DFT results

Mo(CO)₅* on a-SiO₂ (4.1 OH/nm², formed via Mo(CO)₆ → Mo(CO)₅* + CO), reaction Mo(CO)5* + H2 → Mo(CO)4(H2)* + CO, 1.45 nm² cell
functional: rev-vdW-DF2//r²SCAN+rVV10
remark: not checked against measurements; a higher saddle may lie on the way; an unconfirmed saddle; one patch of a glass that a learned potential made; the slab has a lower form
activation barrier from the adsorbed state: 1.21 eV
ETS relative to the separated reactants: 1.09 eV

(OH + H)/Si(100)-(2×1) at one pair per dimer with all OH along the same edge of the row, reaction O-H* + SiCl4 → O-SiCl3* + HCl (first ligand exchange), 1.18 nm² cell
functional: r²SCAN+rVV10
remark: this method missed its lab check on barriers
activation energy from the adsorbed state: 0.57 eV
TS energy relative to isolated reactants: 0.20 eV
activation barrier for the reverse reaction, starting from the adsorbed products: 0.97 eV
overall barrier height including desorption, max(Ej − Ei) over all states i and later states j: 0.57 eV